According to PBE+U, monoclinic Ca2FeP2O8 [No. 12] has a ΔEf of -2.97 eV per atom.